First-principles data

At the ωB97M-V with measured sublimation enthalpies level, the reaction MoCl5(g) + 5 Zn(C2H5)2(g) → Mo(s) + 5 Zn(C2H5)Cl(g) + 5 C2H4(g) + 5/2 H2(g) (remark: this method missed its lab check) shows an enthalpy change of the reaction at 298 K of -2.43 eV.